Computed values

Fe7Ir in Im-3m by r2SCAN → calculated density 9.92 g/cm³, energy relative to competing phases -5 meV atom⁻¹, cohesive energy 5.06 eV/atom
cubic GaCr$_{4}$Te$_{8}$ in F$\bar{4}$3m, no. 216 by r2SCAN → calculated density 5.97 g/cm³, energy relative to competing phases 6 meV atom⁻¹, cohesive energy 3.12 eV/atom, density of states at the Fermi level 0.38 per eV per atom